| Compound | Symmetry | Theory | Result | expt. |
|---|---|---|---|---|
| LiPdGa2 | Fm-3m | r²SCAN+rVV10 | crystal density 7.46 g/cm3; energy above the convex hull of competing phases 6 meV per atom; cohesive energy Ec 3.55 eV atom⁻¹; D(EF) 0.20 per eV per atom | - |
| Mn2VO7P | Cm | r²SCAN+U | crystal density 3.81 g/cm3; energy above the convex hull of competing phases -12 meV per atom | - |
| Ni-Pt compound NiPt4 | I4/m | DFT-r2SCAN | crystal density 19.16 g/cm3; energy above the convex hull of competing phases 34 meV per atom; cohesive energy Ec 5.53 eV atom⁻¹; D(EF) 1.19 per eV per atom | - |
| CaAg9Al2 | I41/amd | DFT-r2SCAN | crystal density 7.89 g/cm3; energy above the convex hull of competing phases 39 meV per atom; cohesive energy Ec 3.03 eV atom⁻¹; D(EF) 0.29 per eV per atom | - |
| ordered Hf0.5Ti0.5N | P4/mmm | DFT-r2SCAN | crystal density 9.90 g/cm3; energy above the convex hull of competing phases 46 meV per atom; cohesive energy Ec 7.04 eV atom⁻¹; D(EF) 0.40 per eV per atom | - |
| Al2ZnGeN4 | I-42m | DFT-r2SCAN | crystal density 4.74 g/cm3; energy above the convex hull of competing phases 9 meV per atom; cohesive energy Ec 4.94 eV atom⁻¹ | - |
| Hf7ZrO16 | P1 | DFT-HSE06 | crystal density 9.91 g/cm3; energy above the convex hull of competing phases 24 meV per atom | - |
| Ni4InSb12 | Im-3 | DFT-r2SCAN | crystal density 7.58 g/cm3; energy above the convex hull of competing phases 63 meV per atom; cohesive energy Ec 3.12 eV atom⁻¹; D(EF) 0.54 per eV per atom | - |
| CuPt-ordered GaAs0.5P0.5 | - | DFT-r2SCAN | crystal density 4.74 g/cm3; energy above the convex hull of competing phases 10 meV per atom; cohesive energy Ec 3.46 eV atom⁻¹ | - |
| Pm2O3 | Ia-3 | DFT-r2SCAN | crystal density 6.68 g/cm3; energy above the convex hull of competing phases -472 meV per atom | density 6.765 g/cm³ (cubic) |
| copper magnesium gallium sulfide CuMg2GaS4 | I-42m | r²SCAN+rVV10 | crystal density 3.16 g/cm3; energy above the convex hull of competing phases 54 meV per atom; cohesive energy Ec 4.04 eV atom⁻¹ | - |
| Zr5CuBi3 | P63/mcm | DFT-r2SCAN | crystal density 9.66 g/cm3; energy above the convex hull of competing phases -67 meV per atom; cohesive energy Ec 4.84 eV atom⁻¹; D(EF) 0.50 per eV per atom | - |